{"compound": "zircon (ZrSiO4)", "method": "r2SCAN+rVV10", "density [g/cm³]": 4.66, "energy above competing phases [meV/atom]": -51, "cohesive energy [eV/atom]": 7.18, "experiment": "density 4.5 g/cm³ (zircon, approximate theoretical density)"}
{"compound": "CaAuSb", "space_group": "No. 186", "method": "DFT (PBEsol)", "density [g/cm³]": 8.37, "states at Fermi level [per eV per atom]": 0.03}